First-principles data

compound & system & method & activation energy relative to the separately adsorbed reactants [eV] \\
\hline
the reaction Ru(acac)* + O* → Ru(CH3C(O)CHC(CH2)O)* + OH* on Ru(0001) & acac: acetylacetonate & RPBE//rev-vdW-DF2 & 1.51 \\